Simulation summary

PET-OMat-S (machine-learned potential) run on PtPdSi₂ (P2₁/m) finished: GH = 64.73 GPa, E_Hill = 170.8 GPa, Poisson's ratio (Voigt–Reuss–Hill average) = 0.319, longitudinal sound speed in the polycrystalline material = 4.994 km/s, transverse acoustic velocity vT in polycrystalline form = 2.575 km/s, θD from the mean sound velocity = 346.5 K
DFT (PBEsol) run on PdPb₂(101) (I4/mcm), 4.5 Å thick layer finished: workfunction = 4.14 eV
LDA (VWN) run on fcc Au(111), 9.5 Å thick layer finished: mean density of states in a window of roughly ±0.2 eV centred on EF = 0.317 states/eV per atom
DFT (PBEsol) run on Ag2NiSn (Pmn21), (100) surface, 4.6 Å film finished: workfunction = 4.42 eV